Calculations on ScMn2Pd8 (C2/m) with r2SCAN meta-GGA yield an electric field gradient Vzz at Sc of 0.34 ×10²¹ V/m², an asymmetry parameter of the electric field gradient at Sc of 0.63, a modulus of the scandium nuclear quadrupole coupling e²Qq/h of 1.82 MHz, a maximum scandium nuclear quadrupole resonance (NQR) frequency of 0.375 MHz, an electric field gradient Vzz at Mn of -1.44 ×10²¹ V/m² and an asymmetry parameter of the electric field gradient at Mn of 0.26.
Calculations on Ru2I3Br3 (Pm) with r2SCAN+rVV10 yield an electric field gradient Vzz at Ru of 14.6 ×10²¹ V/m², an asymmetry parameter of the electric field gradient at Ru of 0.29, a modulus of the ruthenium nuclear quadrupole coupling e²Qq/h of 163 MHz and a maximum ruthenium nuclear quadrupole resonance (NQR) frequency of 48.0 MHz.
Calculations on LaYMg2 (P4/mmm) with r2SCAN meta-GGA yield an electric field gradient Vzz at La of -5.55 ×10²¹ V/m², an asymmetry parameter of the electric field gradient at La of 0.00, a modulus of the lanthanum nuclear quadrupole coupling e²Qq/h of 27.6 MHz, a maximum lanthanum nuclear quadrupole resonance (NQR) frequency of 5.92 MHz, an electric field gradient Vzz at Y of 1.50 ×10²¹ V/m² and an asymmetry parameter of the electric field gradient at Y of 0.00.
Calculations on YScAg2Sn2 (P3m1) with r2SCAN meta-GGA yield an electric field gradient Vzz at Y of -1.71 ×10²¹ V/m², an asymmetry parameter of the electric field gradient at Y of 0.00, an electric field gradient Vzz at Sc of -0.99 ×10²¹ V/m², an asymmetry parameter of the electric field gradient at Sc of 0.00, a modulus of the scandium nuclear quadrupole coupling e²Qq/h of 5.26 MHz and a maximum scandium nuclear quadrupole resonance (NQR) frequency of 1.13 MHz.
Calculations on In3Te4 (P-43m) with r2SCAN+rVV10 yield an electric field gradient Vzz at In of 2.42 ×10²¹ V/m², an asymmetry parameter of the electric field gradient at In of 0.00, a modulus of the indium nuclear quadrupole coupling e²Qq/h of 45.2 MHz, a maximum indium nuclear quadrupole resonance (NQR) frequency of 7.53 MHz, an electric field gradient Vzz at Te of -21.1 ×10²¹ V/m² and an asymmetry parameter of the electric field gradient at Te of 0.00.
With r2SCAN meta-GGA, we obtain for SrZnP2 (Pnma) an electric field gradient Vzz at Sr of 2.02 ×10²¹ V/m², an asymmetry parameter of the electric field gradient at Sr of 0.24, a modulus of the strontium nuclear quadrupole coupling e²Qq/h of 14.9 MHz, a maximum strontium nuclear quadrupole resonance (NQR) frequency of 2.47 MHz, an electric field gradient Vzz at Zn of 1.55 ×10²¹ V/m² and an asymmetry parameter of the electric field gradient at Zn of 0.09.
With r2SCAN meta-GGA, we obtain for Hf3Co2Zn3 (P-62m) an electric field gradient Vzz at Hf of 21.5 ×10²¹ V/m², an asymmetry parameter of the electric field gradient at Hf of 0.40, a modulus of the hafnium nuclear quadrupole coupling e²Qq/h of 1755 MHz, a maximum hafnium nuclear quadrupole resonance (NQR) frequency of 370 MHz, an electric field gradient Vzz at Co of 6.42 ×10²¹ V/m² and an asymmetry parameter of the electric field gradient at Co of 0.00.
With r2SCAN meta-GGA, we obtain for V2W2Al (C2/m) an electric field gradient Vzz at V of 1.46 ×10²¹ V/m², an asymmetry parameter of the electric field gradient at V of 0.71, a modulus of the vanadium nuclear quadrupole coupling e²Qq/h of 1.83 MHz, a maximum vanadium nuclear quadrupole resonance (NQR) frequency of 0.372 MHz, an electric field gradient Vzz at W of 12.8 ×10²¹ V/m² and an asymmetry parameter of the electric field gradient at W of 0.03.
With r2SCAN meta-GGA, we obtain for Sc6RuPd5 (Cmmm) an electric field gradient Vzz at Ru of 0.86 ×10²¹ V/m², an asymmetry parameter of the electric field gradient at Ru of 0.21, a modulus of the ruthenium nuclear quadrupole coupling e²Qq/h of 9.58 MHz and a maximum ruthenium nuclear quadrupole resonance (NQR) frequency of 2.85 MHz.
With r2SCAN+rVV10, we obtain for C12H14CuN4O4 (Fdd2) an electric field gradient Vzz at Cu of -3.50 ×10²¹ V/m², an asymmetry parameter of the electric field gradient at Cu of 0.97, a modulus of the copper nuclear quadrupole coupling e²Qq/h of 18.6 MHz and a maximum copper nuclear quadrupole resonance (NQR) frequency of 10.7 MHz.
With r2SCAN meta-GGA, we obtain for CuPtSbSe3 (P212121) an electric field gradient Vzz at Cu of 2.61 ×10²¹ V/m², an asymmetry parameter of the electric field gradient at Cu of 0.31, a modulus of the copper nuclear quadrupole coupling e²Qq/h of 13.9 MHz, a maximum copper nuclear quadrupole resonance (NQR) frequency of 7.05 MHz, an electric field gradient Vzz at Sb of -16.8 ×10²¹ V/m² and an asymmetry parameter of the electric field gradient at Sb of 0.68.
Calculations on Ti3MnPd2Al3 (P-62m) with r2SCAN meta-GGA yield an electric field gradient Vzz at Ti of 0.87 ×10²¹ V/m², an asymmetry parameter of the electric field gradient at Ti of 0.85, a modulus of the titanium nuclear quadrupole coupling e²Qq/h of 5.19 MHz, a maximum titanium nuclear quadrupole resonance (NQR) frequency of 1.03 MHz, an electric field gradient Vzz at Mn of 1.03 ×10²¹ V/m² and an asymmetry parameter of the electric field gradient at Mn of 0.00.
With r2SCAN+rVV10, we obtain for Ra2GaGeN (P21/m) an electric field gradient Vzz at Ga of 15.1 ×10²¹ V/m², an asymmetry parameter of the electric field gradient at Ga of 0.64, a modulus of the gallium nuclear quadrupole coupling e²Qq/h of 62.4 MHz, a maximum gallium nuclear quadrupole resonance (NQR) frequency of 33.3 MHz, an electric field gradient Vzz at Ge of 4.97 ×10²¹ V/m² and an asymmetry parameter of the electric field gradient at Ge of 0.36.
With r2SCAN+rVV10, we obtain for LiIn2AsSe2 (I-4m2) an electric field gradient Vzz at Se of -24.6 ×10²¹ V/m² and an asymmetry parameter of the electric field gradient at Se of 0.72.
With r2SCAN meta-GGA, we obtain for La2In2Sn (Cmcm) an electric field gradient Vzz at Sn of -10.2 ×10²¹ V/m² and an asymmetry parameter of the electric field gradient at Sn of 0.13.
Calculations on Cs2LaGaCl6 (Fm-3m) with r2SCAN+rVV10 yield an electric field gradient Vzz at Cs of 0.00 ×10²¹ V/m², an electric field gradient Vzz at La of 0.00 ×10²¹ V/m², an electric field gradient Vzz at Ga of 0.00 ×10²¹ V/m², an electric field gradient Vzz at Cl of 2.35 ×10²¹ V/m², an asymmetry parameter of the electric field gradient at Cl of 0.00 and a modulus of the chlorine nuclear quadrupole coupling e²Qq/h of 4.65 MHz.